First-principles data

[r2SCAN with HSE06's shift] a-Se0.73Ge0.21Sb0.06 (remark: a learned potential made the glass; this method failed a lab check: Tauc gap, between like materials): theoretical E_Tauc = 1.59 eV